1. NiSi on top of InGaP$_{2}$ (110): DFT-r2SCAN interface energy E$_{int}$ 1.13 J/m^2
2. rhombohedral MoS$_{2}$ (0001)/cubic ZrO$_{2}$ (111) interface: r²SCAN+rVV10 with HSE06 band edges valence band offset ΔE$_{v}$ (positive if lower in the substrate) 2.33 eV, conduction band offset ΔE$_{c}$ (positive if lower in the substrate) -1.26 eV
3. Fd-3m ZnAl2O4(100) on P4mm BaTiO3(100): r²SCAN+rVV10 interfacial work of separation 2.28 J/m^2, shortest interatomic distance across the interface 1.76 angstrom, interfacial dipole shift -0.0650 eV
4. trigonal PtSe$_{2}$ (0001)/hexagonal BN (0001) junction: r²SCAN+rVV10 shortest interatomic distance across the interface 3.44 angstrom, interfacial dipole shift 0.285 eV